Compound  Space group  Theory  Mean E_vac for a set of vacancies [eV]
TaCo6Al5  Cmmm, no. 65  DFT (r2SCAN)  1.53